Simulation summary

Q: What does HSE12 give for a (110)-oriented surface of monoclinic AuSbTe [C2/c] (12.6 Å thick)?
A: The electron affinity is 4.24 eV.

Q: What does HISS+SOC give for the (100) surface of Nb2Au [P4/nmm] (6.7 Å film) (remark: doubtful: it includes the strain energy of another functional's geometry)?
A: The γ_surf is 2.47 J/m^2.

Task: estimate the DFT (r2SCAN) result for orthorhombic Hf2Zr2NbN5 [Imm2] (remark: without LO-TO splitting).
Answer: maximum zone-center phonon frequency (no LO-TO splitting) 548 cm⁻¹

Q: What does DFT (PBEsol) give for the Co_Li defect in tetragonal CsLiHgSe2 [I-4m2] (substitution level 1/5) (remark: doubtful)?
A: The theoretical largest spacing between adjacent energy levels near the Fermi level is 0.322 eV.

Q: What does DFT (r2SCAN) give for a (001)-oriented surface of orthorhombic ScTi3 [Pmmn] (10.4 Å thick)?
A: The density of states within about 0.2 eV of the Fermi energy is 1.417 states/eV per atom.

Task: estimate the DFT (PBEsol) result for tetragonal Zr4ZnSb [P4/mcc].
Answer: lowest zone-center optical phonon frequency (negative if imaginary) 68.81 cm⁻¹

Task: estimate the SevenNet-0+D3(BJ) (machine-learned potential) result for trigonal RbK2Nb3O9 [P3m1].
Answer: aggregate shear-wave velocity V_S 2.481 km s⁻¹ and Debye temperature from elastic constants 350.3 K

Task: estimate the DFT (r2SCAN) result for monoclinic Fr2N2Br [C2/m].
Answer: formation energy per atom -0.90 eV per atom

Q: What does hybrid DFT (HSE06) give for a vanadium-for-niobium substitution in rhombohedral TaNb2C2 [R-3m] (substitution level 1/14)?
A: The substitutional energy is 0.38 eV.

Task: estimate the DFT (PBEsol) result for the neutral N_i defect in cubic ScZr6N8 [Fm-3m] (supercell size: 30 atoms, reference: pure elements).
Answer: formation energy E_f 2.98 eV

Q: What does DFT (PBEsol) give for tetragonal Ba4PBiO [I4mm] (remark: without LO-TO splitting)?
A: The maximum zone-center phonon frequency (no LO-TO splitting) is 290 cm⁻¹.

Q: What does DFT (PBEsol) give for trigonal CsSnBiBr6 [P-31c]?
A: The cell volume per atom is 42.8 Å³ per atom.

Task: estimate the DFT (PBEsol) result for the Al_Cu defect (site 1 of 2) in tetragonal Cu3AsS4 [I-42m] (substitution level 1/12).
Answer: density of states within about 0.4 eV of the Fermi energy 0.333 states/eV per atom

Task: estimate the DFT-LDA result for Y substituting for Hf in 1T-HfTe2 [P-3m1] (1 in 9) (remark: doubtful: it includes the strain energy of another functional's geometry).
Answer: substitutional energy -0.97 eV

Task: estimate the HISS+SOC result for a (010)-oriented surface of monoclinic Ga4P3Sb [Cm] (5.9 Å thick).
Answer: ionization potential (IP) 5.80 eV

Task: estimate the MACE-MPA-0 (machine-learned potential) result for monoclinic Ru3Co2Ni2 [Cm].
Answer: incompressibility 237 GPa

Task: estimate the HISS result for a (001) film of FeRh2Al8 (about 11 Å thick (on the ordered crystal's own axes), with In for the outermost Al) (remark: doubtful).
Answer: net magnetic moment μ 0.11 μB/atom

Task: estimate the hybrid DFT (HSE06) result for monoclinic GeSi7 [P2/c].
Answer: theoretical largest spacing between adjacent energy levels near the Fermi level 1.119 eV and theoretical occupied-unoccupied gap 1.119 eV

Task: estimate the DFT (PBEsol) result for hexagonal LaNbSi3 [P63/mmc] (remark: without LO-TO splitting).
Answer: maximum zone-center phonon frequency (no LO-TO splitting) 472 cm⁻¹

Task: estimate the HSE03 result for the (11-20) surface of SrNiSi2 [R3m] (9.7 Å film).
Answer: vacuum work function 3.34 eV

Task: estimate the MACE-MPA-0+D3(BJ) (machine-learned potential) result for the Ta_Y defect (site 1 of 2) in cubic yttria (substitution level 1/16).
Answer: substitutional energy 2.65 eV

Q: What does MACE-MPA-0 (machine-learned potential) give for monoclinic Co6SiGe3 [Cm]?
A: The cell volume per atom is 12.6 Å³ per atom.

Q: What does hybrid DFT (HSE06) give for AgCdInS3 [Cm]?
A: The theoretical VBM–CBM gap is 1.26 eV.

Q: What does DFT (PBEsol) give for a neutral Y-on-Nb antisite in YNbAsO [P4/nmm] (32-atom cell)?
A: The density of states within about 0.4 eV of the Fermi energy is 0.429 states/eV per atom.